Q: What does PET-OMat-S+D3(BJ) (machine-learned potential) give for Sc4AlInN6 [Cmmm]?
A: The volume per atom is 11.1 Å³/atom.

Task: estimate the revPBE+D3(BJ) result for ordered InSb0.25P0.75 [P-43m, no. 215].
Answer: volume per atom 27.7 Å³/atom

Task: estimate the PET-OMat-S (machine-learned potential) result for PtPdGe2 [Pmc21].
Answer: volume per atom 16.7 Å³/atom

Task: estimate the PBE result for ordered Cd0.5Zn0.5Te [I-42d, no. 122].
Answer: volume per atom 33.6 Å³/atom

Q: What does PET-OMAD-S (machine-learned potential) give for zinc-blende GaSb [F-43m]?
A: The volume per atom is 28.5 Å³/atom.

Task: estimate the PET-OMAD-S (machine-learned potential) result for RuPd3 [Pm-3m].
Answer: volume per atom 14.2 Å³/atom

Task: estimate the PBEsol result for Pd3AgCo4 [R-3m, no. 166].
Answer: volume per atom 12.9 Å³/atom

Q: What does GFN1-xTB (tight binding) give for SnSi5C6 [Cm]?
A: The volume per atom is 11.5 Å³/atom.